| Compound | Case | Method | Remark | C_Q (e²qQ/h) of ¹¹⁵In [MHz] |
|---|---|---|---|---|
| amorphous InGaZnO4 (cooled at 3 K/ps) | In atom (bonded to 5 O at 2.04 to 2.21 Å), defect-free, quenched sample 1 | r²SCAN with semicore states | such values missed their lab check, which had only other elements; a learned potential made the glass | -206 |